Simulation summary

| Compound | System | Theory | Remark | Result |
|---|---|---|---|---|
| the reaction N2* → 2 N* on N/Ti-terminated TiN(100) | - | harmonic transition-state theory on r²SCAN+rVV10//rev-vdW-DF2 | the same calculation in rev-vdW-DF2 missed its lab check on barriers; a much lower path may exist | log10 of the rate constant of the forward reaction in s⁻¹ at 200 °C -26.3; log10 of the rate constant of the forward reaction in s⁻¹ at 300 °C -19.7; log10 of the rate constant of the forward reaction in s⁻¹ at 400 °C -15.1; log10(k_rev/s⁻¹) at 300 °C, per site at unit coverages 3.3; log10 of the probability of reaction per surface impingement from the gas at 300 °C -30.3 |
| reaction Cu(dmap)* → Cu(CH3N(CH3)CH2C(CH3)O)* + H* on Cu(111) | dmap: 1-dimethylamino-2-propoxide | harmonic transition-state theory on optB88-vdW//rev-vdW-DF2 | the same calculation in rev-vdW-DF2 missed its lab check on barriers; the barrier may be too low, as DFT didn't follow the whole path | log10 of the rate constant of the forward reaction in s⁻¹ at 200 °C 1.8; log10 of the rate constant of the forward reaction in s⁻¹ at 300 °C 3.9; log10 of the rate constant of the forward reaction in s⁻¹ at 400 °C 5.5; log10(k_rev/s⁻¹) at 300 °C, per site at unit coverages 4.6 |
| bond scission in CH3NH* giving CH3* and NH* on C49-TiSi2(021) terminated by Si atoms (lattice constants a < c < b) | - | harmonic transition-state theory on RPBE//rev-vdW-DF2 | - | log10 of the rate constant of the forward reaction in s⁻¹ at 200 °C -9.2; log10 of the rate constant of the forward reaction in s⁻¹ at 300 °C -5.2; log10 of the rate constant of the forward reaction in s⁻¹ at 400 °C -2.3; log10(k_rev/s⁻¹) at 300 °C, per site at unit coverages -10.4 |
| decomposition of surface-bound Co(PF3) to Co* and PF3* on Si-terminated CoSi2 (111) | - | harmonic transition-state theory on RPBE//rev-vdW-DF2 | the barrier may be too low, as DFT didn't follow the whole path | log10 of the rate constant of the forward reaction in s⁻¹ at 200 °C -5.2; log10 of the rate constant of the forward reaction in s⁻¹ at 300 °C -2.0; log10 of the rate constant of the forward reaction in s⁻¹ at 400 °C 0.3; log10(k_rev/s⁻¹) at 300 °C, per site at unit coverages 4.2 |
| Al(CH3)2BrCl* dissociation into Al(CH3)BrCl* and CH3* on the Al/Sc-terminated Al3Sc(111) surface | - | harmonic transition-state theory on optB88-vdW//rev-vdW-DF2 | the same calculation in rev-vdW-DF2 missed its lab check on barriers; only an estimate, as no saddle converged | log10 of the rate constant of the forward reaction in s⁻¹ at 200 °C 5.5; log10 of the rate constant of the forward reaction in s⁻¹ at 300 °C 6.6; log10 of the rate constant of the forward reaction in s⁻¹ at 400 °C 7.3; log10(k_rev/s⁻¹) at 300 °C, per site at unit coverages 4.9 |
| AlHF(a) → AlH(a) + F(a) on the W(110) facet | - | harmonic transition-state theory on r²SCAN+rVV10//rev-vdW-DF2 | the same calculation in rev-vdW-DF2 missed its lab check on barriers | log10 of the rate constant of the forward reaction in s⁻¹ at 200 °C -1.0; log10 of the rate constant of the forward reaction in s⁻¹ at 300 °C 1.3; log10 of the rate constant of the forward reaction in s⁻¹ at 400 °C 2.9; log10(k_rev/s⁻¹) at 300 °C, per site at unit coverages 10.1 |
| *Ru(CO)2 → *Ru(CO) + *CO on the Al-terminated (100) facet of RuAl | - | harmonic transition-state theory on rev-vdW-DF2 | this method missed its lab check on barriers | log10 of the rate constant of the forward reaction in s⁻¹ at 200 °C -8.7; log10 of the rate constant of the forward reaction in s⁻¹ at 300 °C -5.1; log10 of the rate constant of the forward reaction in s⁻¹ at 400 °C -2.5; log10(k_rev/s⁻¹) at 300 °C, per site at unit coverages 6.9 |
| Langmuir–Hinshelwood step NH* + O* → OH* + N* on Si-terminated Mo3Si(110) | - | harmonic transition-state theory on RPBE//rev-vdW-DF2 | - | log10 of the forward rate constant in s⁻¹ at 200 °C, per site at unit coverages 6.3; log10 of the forward rate constant in s⁻¹ at 300 °C, per site at unit coverages 7.5; log10 of the forward rate constant in s⁻¹ at 400 °C, per site at unit coverages 8.3; log10(k_rev/s⁻¹) at 300 °C, per site at unit coverages 10.2 |
| reaction Pt(MeCp)(CH3)3* → Pt(cyclo[C(CH2)CHCHCHCH])(CH3)3* + H* on Si-terminated PtSi(011) (axes b < a < c) | - | harmonic transition-state theory on r²SCAN+rVV10//rev-vdW-DF2 | the same calculation in rev-vdW-DF2 missed its lab check on barriers | log10 of the rate constant of the forward reaction in s⁻¹ at 200 °C 5.6; log10 of the rate constant of the forward reaction in s⁻¹ at 300 °C 6.8; log10 of the rate constant of the forward reaction in s⁻¹ at 400 °C 7.7; log10 of the probability of reaction per surface impingement from the gas at 300 °C -0.9 |
| the reaction CH3C(CH2)CH2* → tmm* + H* on N-terminated ε-TaN(10-11) | tmm: trimethylenemethane | harmonic transition-state theory on RPBE//rev-vdW-DF2 | - | log10 of the rate constant of the forward reaction in s⁻¹ at 200 °C 6.8; log10 of the rate constant of the forward reaction in s⁻¹ at 300 °C 7.9; log10 of the rate constant of the forward reaction in s⁻¹ at 400 °C 8.7; log10(k_rev/s⁻¹) at 300 °C, per site at unit coverages 0.9 |
| the reaction Mo(N(CH3)2)2* → Mo(N(CH3)2)* + N(CH3)2* on Mo(111) | - | harmonic transition-state theory on optB88-vdW//rev-vdW-DF2 | the same calculation in rev-vdW-DF2 missed its lab check on barriers | log10 of the rate constant of the forward reaction in s⁻¹ at 200 °C 8.9; log10 of the rate constant of the forward reaction in s⁻¹ at 300 °C 9.7; log10 of the rate constant of the forward reaction in s⁻¹ at 400 °C 10.3; log10(k_rev/s⁻¹) at 300 °C, per site at unit coverages 10.0 |
| reaction Ni(Me-amd)* + O* → Ni* + CH3NC(CH3)(O)NCH3* on Ni(111) | Me-amd: N,N'-dimethylacetamidinate | harmonic transition-state theory on rev-vdW-DF2 | this method missed its lab check on barriers | log10 of the forward rate constant in s⁻¹ at 200 °C, per site at unit coverages -8.2; log10 of the forward rate constant in s⁻¹ at 300 °C, per site at unit coverages -4.6; log10 of the forward rate constant in s⁻¹ at 400 °C, per site at unit coverages -2.1; log10(k_rev/s⁻¹) at 300 °C, per site at unit coverages 9.1 |